Simulation summary

We ran DFT-PBEsol on the (11-20) surface of RbScTe2 (space group P63/mmc) (8.5 Å film) and found that its ionization energy is 4.36 eV.